{"formula": "low-temperature phase MnBi", "sg": "P63/mmc", "xc": "DFT (PBE)", "anisotropy field μ0H_A (PBE) [T]": -6.2, "magnetic hardness parameter κ (PBE)": 0.00, "theoretical maximum magnetic energy product from PBE [kJ/m³]": 0, "net magnetisation μ0M calculated with the PBE functional [T]": 0.87}
{"formula": "Mn2RuPd4Pt5", "sg": "Cmmm", "xc": "DFT (PBE)", "anisotropy field μ0H_A (PBE) [T]": 8.1, "magnetic hardness parameter κ (PBE)": 2.27, "theoretical maximum magnetic energy product from PBE [kJ/m³]": 122, "net magnetisation μ0M calculated with the PBE functional [T]": 0.78}
{"formula": "MnCoP", "sg": "Pnma", "xc": "DFT (PBE)", "anisotropy field μ0H_A (PBE) [T]": 0.6, "magnetic hardness parameter κ (PBE)": 0.54, "theoretical maximum magnetic energy product from PBE [kJ/m³]": 211, "net magnetisation μ0M calculated with the PBE functional [T]": 1.03}
{"formula": "MnNi2Pt", "sg": "P4/mmm", "xc": "DFT (PBE)", "anisotropy field μ0H_A (PBE) [T]": 17.5, "magnetic hardness parameter κ (PBE)": 2.80, "theoretical maximum magnetic energy product from PBE [kJ/m³]": 247, "net magnetisation μ0M calculated with the PBE functional [T]": 1.12}
{"formula": "MnCoSb2", "sg": "P-3m1", "xc": "DFT (PBE)", "anisotropy field μ0H_A (PBE) [T]": -6.0, "magnetic hardness parameter κ (PBE)": 0.00, "theoretical maximum magnetic energy product from PBE [kJ/m³]": 0, "net magnetisation μ0M calculated with the PBE functional [T]": 0.63}